DFT results

compound, symmetry, system, functional, remark, result
zinc-blende Si₀.₅Ge₀.₅, -, "Coᵢ center, ordered alloy, total magnetic moment 2 μB for q = +1 and 3 μB for q = 0", HISS, such values missed their lab check, photoluminescence linewidth at 0 K for recombination of a conduction-band electron with the defect in charge state +1 0.04 eV; emission bandwidth at 0 K for hole capture by a center of charge 0 0.05 eV
InGaZnO₄, "P2/m, No. 10", "Cr_Ga center, Ga and Zn ordered in rows, charge +2, spin 1/2, about Cs symmetry, nucleus: Cr with 5 O at 1.63 to 2.15 Å, part of the defect and with the most spin", DD-PBE0 on HSE06 geometries, not checked against measurements, nuclear quadrupole coupling e²qQ/h of ⁵³Cr -30.7 MHz
isolated slab with 3 metal-atom layers built from bulk ferroelectric Pca21 Hf₀.₅Zr₀.₅O₂ in the (010) orientation, -, "polarization along the c axis, alternating Hf/Zr layers, bare surfaces", r2SCAN on r2SCAN+rVV10 geometries, not checked against measurements; it may have no barrier to the lower form; only metastable, γ_surf (mean of both faces) 2.27 J/m²; energy difference E − E_m (m: bulk monoclinic P21/c phase) 1311.0 meV per cation; absolute value of the vacuum-level discontinuity across the film 0.15 eV
reaction N2* → 2 N* on Si-terminated ZrSi2(021) (axes c < a < b), -, -, harmonic transition-state theory on r2SCAN+rVV10//rev-vdW-DF2, the same calculation in rev-vdW-DF2 missed its lab check on barriers, base-10 logarithm of the forward reaction rate constant in s⁻¹ at 200 °C 0.1; base-10 logarithm of the forward reaction rate constant in s⁻¹ at 300 °C 2.1; base-10 logarithm of the forward reaction rate constant in s⁻¹ at 400 °C 3.5; base-10 logarithm of the per-site reverse rate constant in s⁻¹ at 300 °C and unit coverages -16.0; log10 of the probability of reaction per surface impingement from the gas at 300 °C -10.4